HISS run on Ru7 Ta6 (space group R-3m, No. 166), (10-11) surface plane, 13.1 Å slab finished: work function = 4.1 eV
MS-PBEl run on ScWO4 (space group Cmmm), (010) surface, 13.9 Å film finished: work function = 4.1 eV
DFT (PBEsol) run on Au2AgZn4 (space group R-3m), (0001) surface, 6.9 Å film (remark: doubtful) finished: work function = 4.2 eV
r2SCAN+SOC run on Ga2 La1 Pd1 Si1 (space group Imm2, No. 44), (100) surface plane, 12.5 Å slab finished: work function = 3.9 eV
r2SCAN meta-GGA run on HfZrO (space group P3m1), (11-20) surface, 8.1 Å film finished: work function = 3.0 eV
r2SCAN meta-GGA run on Mn5 Nb4 Zr1 (space group P4/mmm, No. 123), (101) surface plane, 6.0 Å slab finished: work function = 3.8 eV
DFT (PBEsol) run on Bi3 Sr2 (space group Pnna, No. 52), (001) surface plane, 9.9 Å slab finished: work function = 3.2 eV
r2SCAN meta-GGA run on Pt1 Ti1, slab cut parallel to the (110) plane, ~8 Å thick, outermost Pt replaced by Ni finished: work function = 4.0 eV
DFT-LDA run on CoPd, (0001) film, about 8 Å thick ({111} on the underlying cubic axes), with Ag for the outermost Pd finished: work function = 5.0 eV
DFT-LDA run on UAu2Al2 (space group Cmme), (110) surface, 4.3 Å film (remark: not the ground state) finished: work function = 4.4 eV
HISS run on In3 Sn1 (space group Pm-3m, No. 221), (111) surface plane, 13.6 Å slab finished: work function = 4.0 eV
optB88-vdW run on La3PtCu (space group C2/m), (010) surface, 8.1 Å film finished: work function = 3.1 eV